Within rev-vdW-DF2, the Mn monomer on monolayer MoTe₂ (no reaction with the surface) (remark: the same calculation in r2SCAN+rVV10 missed its lab check; an atom lies within the surface) is found to have a single-atom adsorption strength relative to the gas-phase atom (higher = more strongly bound) of 2.84 eV.